Formula & Symmetry & Functional & Result \\
\hline
Co1 Ge2 Hf1 & P4/nmm, tetragonal & DFT (r2SCAN) & formation energy -0.44 eV per atom \\
ScGe2SbSe5 & Cm & PET-OMat-S (machine-learned potential) & volume 25.8 Å³ per atom \\